DFT results

According to DFT (r2SCAN), an O vacancy plus 2 Cl near the a-SiO2/a-InGaZnO4 heterointerface, model 2 (in the amorphous InGaZnO4, 1.2 Å away from interface 1) (remark: one site in one model; a metastable level in HSE06; includes a wider rearrangement of the stack; the same calculation in HSE06 missed its lab check) has a thermodynamic charge-state transition energy (+2/+1) measured from the valence band top of amorphous InGaZnO4 of 1.06 eV.